When a CuInP2S6-type monolayer of AgBiP2Se6 at the transition state of uniform reversal with its dipole opposite to the polar form's (upward-polarized state, vertical D/ε0 field applied, sign positive up, ionic positions fixed) is calculated with LDA (remark: not checked against measurements), the energy relative to its polar form at 2 V/nm is 77.87 meV per 10-atom cell.